First-principles data

## Co3B (Pnma), (100) surface, 12.7 Å film
DFT-HSE06 results
remark: doubtful: the cells may be in different spin or electronic states, so their differences needn't come from the stated change
density of states within about 0.2 eV of the Fermi level: 0.132 states/eV per atom
spin polarisation near the Fermi level: 37.37 %
largest spin moment on one atom: 2.006 μB

## MgLa2 (Cmcm)
HSE12s results
density of states within about 0.2 eV of the Fermi level: 1.026 states/eV per atom

## Ta5W (Cmmm), (010) surface, 20.8 Å film
DFT-HSE06 results
density of states within about 0.2 eV of the Fermi level: 0.922 states/eV per atom

## La3Co2Ge4 (C2/m)
DFT-HSE06 results
density of states within about 0.2 eV of the Fermi level: 0.313 states/eV per atom